Computed values

ωB97X-D3(BJ) gives gaseous La(OH)(OEt)2 (name: diethoxo(hydroxo)lanthanum) a shortest La–O bond length (central atom to ligand) of 2.187 Å, a maximum centre-to-ligand La–O distance of 2.195 Å, a minimum bond angle θ(O–La–O) of 113 ° and a maximum O-La-O angle of 117 °.